According to DFT (r2SCAN), a (103)-oriented surface of erbium platinum silicide ErPt<sub>2</sub>Si<sub>2</sub> [I4/mmm] has a work function of 4.25 eV.
At the DFT (r2SCAN) level, a (311)-oriented surface of Sc-Zr-Os compound ScZrOs<sub>2</sub> [Fm-3m] shows a surface energy of 2.49 J/m².